Calculated properties

[PBEsol] TbPtBi (F-43m): E_f = -1.00 eV per atom
[rev-vdW-DF2] trigonal SnP₄S₇ (P3̄m1, #164): E_f = -0.11 eV per atom
[SevenNet-0 (machine-learned potential)] orthorhombic W₂TaGe (Ama2, #40): E_f = -0.16 eV per atom
[LDA] trigonal Fe₂NbSr₃S₉ (P3̄m1, #164) (remark: doubtful: it includes the strain energy of another functional's geometry): E_f = -1.11 eV per atom
[HSE06] Ca2LaYAl4Si4 (C2/m): E_f = -0.51 eV per atom
[HSE06] orthorhombic NiIrMnCr (Pmmm, #47) (remark: not the ground state; doubtful: it includes the strain energy of another functional's geometry): E_f = 0.77 eV per atom
[rSCAN] monoclinic HgMg₂O₃ (P2/m, #10) (remark: doubtful: it includes the strain energy of another functional's geometry): E_f = -1.94 eV per atom
[LDA] Ti5Ni3 (P4/mmm) (remark: doubtful: it includes the strain energy of another functional's geometry): E_f = -0.31 eV per atom
[OFR2] tetragonal SnNiRhLaSb (P4/nmm, #129) (remark: doubtful: it includes the strain energy of another functional's geometry): E_f = -0.79 eV per atom
[r2SCAN] orthorhombic Sn₂Pd₅Ag₅ (Pmmm, #47): E_f = -0.19 eV per atom
[r2SCAN] orthorhombic Cu₂RhTa (Pmmn, #59): E_f = -0.21 eV per atom
[PBEsol] D022-Ni₃Ti: E_f = -0.45 eV per atom; vs experimental value: Ni3Ti (hexagonal, P63/mmc): formation enthalpy -0.363 eV/atom (298 K)